First-principles data

Calculations on CsMg(BF4)3 [R-3] with r²SCAN yield a ΔHf of -3.3 eV atom⁻¹.
With r2SCAN+rVV10, we obtain for Ti3NbP5 [Pmmn] a ΔHf of -1.1 eV atom⁻¹.
Calculations on Na3Os2Sb5 [Pc] (NSP calculation) with r²SCAN yield a ΔHf of -0.2 eV atom⁻¹.
With r²SCAN, we obtain for CaBi2SiO6 [P2_1/c] a ΔHf of -2.3 eV atom⁻¹.
Calculations on Cs2IF [P4/nmm] with r²SCAN yield a ΔHf of -2.3 eV atom⁻¹.
Calculations on Sr2SbF [C2/m] with r²SCAN yield a ΔHf of -2.2 eV atom⁻¹.
With r2SCAN+U, we obtain for NaCoTaO4 [P4122] a ΔHf of -2.4 eV atom⁻¹.
Calculations on ZrSnSiO6 [Cccm] with r2SCAN+rVV10 yield a ΔHf of -2.9 eV atom⁻¹.
With r²SCAN, we obtain for CaMnHf2Se6 [P2_12_12_1] a ΔHf of -1.5 eV atom⁻¹.
Calculations on HfRuB2 [Pnma] with r²SCAN yield a ΔHf of -0.8 eV atom⁻¹.
With r²SCAN, we obtain for Zr2C [R-3m] (NSP calculation) a ΔHf of -0.7 eV atom⁻¹.
Calculations on hexagonal close-packed Nb (NSP calculation) with r²SCAN yield a ΔHf of 0.3 eV atom⁻¹.
With r²SCAN, we obtain for GaB [P-1] a ΔHf of 0.1 eV atom⁻¹.
With r2SCAN+rVV10, we obtain for In2AlAsP2 [P63mc] a ΔHf of -0.4 eV atom⁻¹.
Calculations on HfTaC2 [R-3m] with r²SCAN yield a ΔHf of -0.9 eV atom⁻¹.
Calculations on Ti4CN3 [Pm-3m] with r²SCAN yield a ΔHf of -1.7 eV atom⁻¹.
Calculations on Mn3TiTc2O9 [Cc] with r2SCAN+U yield a ΔHf of -2.2 eV atom⁻¹.
Calculations on Co3AuO6 [C2/m] with r2SCAN+U yield a ΔHf of -0.8 eV atom⁻¹.
Calculations on magnesite (MgCO3) [R-3c] with r2SCAN+U yield a ΔHf of -2.3 eV atom⁻¹. Measurements on it find a formation enthalpy of -1095.8 kJ/mol, or -2.2714 eV/atom (298 K).
Calculations on CoTa2O7 [C2/m] with HSE06+D3 yield a ΔHf of -2.3 eV atom⁻¹.
Calculations on Cr(BF4)F2 [P-42m] with r2SCAN+U yield a ΔHf of -2.8 eV atom⁻¹.
Calculations on Ca2RhSi [P21/c] with r²SCAN yield a ΔHf of -0.5 eV atom⁻¹.
With r²SCAN, we obtain for Al7C [P3] a ΔHf of 0.0 eV atom⁻¹.
With r²SCAN, we obtain for TiW2Mn4B4 [I4/mmm] a ΔHf of -0.3 eV atom⁻¹.